{"formula": "wurtzite AlN", "sg": "P63mc", "case": "Pt on Al's site, charge 0, spin 3/2, about C3v symmetry, nucleus: N with 3 Al at 1.87 to 1.88 Å and 1 Pt at 2.09 Å, 2.09 Å from the atom with the most spin, mean of 3 alike", "xc": "PBEsol on HSE06 geometries", "isotropic ¹⁴N hyperfine coupling a [MHz]": 5.75, "axial ¹⁴N hyperfine coupling b (A∥ = a + 2b) [MHz]": 2.88, "quadrupole coupling eQVzz/h of ¹⁴N [MHz]": 2.49, "net spin on the atom (in its Voronoi cell) [electrons]": 0.300}
{"formula": "Si dangling bond (backed by three O) with added F near the interface of nitrided SiO2 on Si0.75Ge0.25(110) strained to Si", "case": "6.1 angstroms inside the SiO2 (amorphous) from interface 1", "xc": "HSE", "remark": "one site in one model; the site was built around H, so may be tight; a lower structure may be missing; not checked against measurements", "binding energy (positive if bound) relative to a free F atom (charge 0 before and after) [eV]": 6.92, "binding energy (positive if bound) relative to a free F atom (Fermi level at the VBM of Si0.75Ge0.25) [eV]": 6.82, "binding energy (positive if bound) relative to a free F atom (Fermi level at mid-gap of Si0.75Ge0.25) [eV]": 6.92, "binding energy (positive if bound) relative to a free F atom (Fermi level at the CBM of Si0.75Ge0.25) [eV]": 6.92}
{"formula": "O vacancy near the nitrided SiO2/4H-SiC interface (polar faces)", "case": "0.6 Å into the amorphous SiO2 from interface 2, the C face, (000-1), of 4H-SiC against nitrided SiO2, total charge 0, reaction: Si-C + H2O → Si-OH + H-C", "xc": "r²SCAN", "remark": "one path at one site in one model; an end point may not be fully relaxed; may include a change elsewhere in the stack; the path dips below its start; not checked against measurements", "forward barrier [eV]": 0.74, "reaction energy (final less initial state) [eV]": -1.25}
{"formula": "aqueous HF2⁻-induced Ge–Ge bond cleavage in Ge(OGeH3)2(GeH3)–GeH3, a cluster model for germanium beneath its native oxide", "case": "with 3 extra water molecules treated explicitly, 1 mol L⁻¹ etchant, direct pathway involving no adduct", "xc": "ωB97M-V/SMD//B3LYP-D4", "remark": "this method missed its lab check; in ωB97M-V/SMD it lies below a neighboring minimum, so is no barrier from that side", "Gibbs energy of the third transition state relative to the separated reactants (H transfer, 25 °C) [kJ/mol]": 103.6}
{"formula": "uncovered TiN(100) substrate", "case": "one impact of a neutral 5 eV H atom, impinging along the normal, 0.1 Å from the highest Ti atom, its line 0.10 Å from an Ti 0.2 Å down and 0.10 Å from an N 2.2 Å down, 0 K slab, depth counted downward from the host's highest atom, negative above it", "xc": "r2SCAN molecular dynamics", "remark": "one trajectory, not a mean; leaves out the loss to the electrons, which may be larger", "kinetic energy of the slab (at 11 fs) [eV]": 0.25, "kinetic energy of the slab (at 52.2 fs) [eV]": 0.14}
{"formula": "C", "sg": "Fd-3m", "case": "Al substituting for C at an intrinsic stacking fault (ISF) on (111), charge state 0, carrier included as in heavily doped material, relative to the bulk site", "xc": "PBEsol on rescaled r2SCAN geometries (VASP)", "remark": "not checked against measurements", "site energy (0.3 Å from the fault's middle, in hexagonal stacking) [eV]": -0.657, "site energy (1.8 Å from the fault's middle, in hexagonal stacking) [eV]": -0.235}
{"formula": "bare Cu(111) slab", "case": "O atom (bonded to N, and to Cu of the surface) of intact adsorbed Co(CO)3(NO), coverage 1.14 × 10¹⁴ cm⁻²", "xc": "RPBE ΔSCF on r2SCAN+rVV10 geometries", "remark": "not checked against measurements", "core-level O 1s binding-energy shift (relative to O bonded to N in gaseous Co(CO)3(NO), after adding the adsorbate-free surface's work function) [eV]": -5.13}
{"formula": "C solute at the Σ5(210)[001] STGB in fcc Ag", "case": "Γ = 1/0.75 atoms/nm²", "xc": "GGA-PBEsol", "remark": "the same calculation in r2SCAN missed its lab check", "segregation energy from an interstitial site in bulk Ag (negative if bound) (most stable site) [eV]": -0.44}